Calculated properties

Crystal	Symmetry	Functional	Atomic volume [Å^3/atom]
Nb2SrBaO6	#225	LDA	12.9